| compound | space group | system | functional | remark | result |
|---|---|---|---|---|---|
| tetragonal ScTiN₂ | I4₁/amd | (001) face | r²SCAN | - | surface energy 1.44 J/m² |
| tetragonal Cu₂InBSe₄ | I4̄ | - | r²SCAN | - | volume 20.6 Å³ per atom |
| monoclinic Y₃Au₄Al₇ | C2/m | (111) face | r²SCAN | - | surface energy 1.39 J/m² |
| C14 YMg₂ | - | (101̄1) face | r²SCAN | - | work function 3.47 eV |
| tetragonal Nb₃B₂ | P4/mbm | nitrogen interstitial defect (Nᵢ) | r²SCAN | sensitive to the k-mesh | binding energy of one added N atom 0.17 eV |
| β-GaS | P63/mmc | gap: HSE06, wavelength: 589, thickness: 500 | r²SCAN+rVV10 | - | calculated Kane energy of the transition across the least direct gap 2.53 eV |
| cubic Ca₄B₆O₁₃ | I4̄3m | - | r²SCAN | - | density 2.93 g/cm³; energy above competing phases 108 meV/atom; cohesive energy 6.43 eV/atom |
| rhombohedral Zr₈O₃N₂ | R3̄m | (011̄5) face | r²SCAN | - | work function 3.29 eV |
| trigonal TiV₃C₂As₂ | P3m1 | (0001) face | r²SCAN | - | surface energy 1.73 J/m² |
| Ag2WS4 | I-42m | - | r²SCAN+rVV10 | - | magnetic moment 0.00 μB per atom |
| monoclinic Ni₃RhGe₄ | Pm | (011) face, non-spin-polarized | r²SCAN | - | surface energy 1.39 J/m² |
| LaScO3 | R-3c | (11-20) surface | r²SCAN | - | surface energy 1.23 J/m² |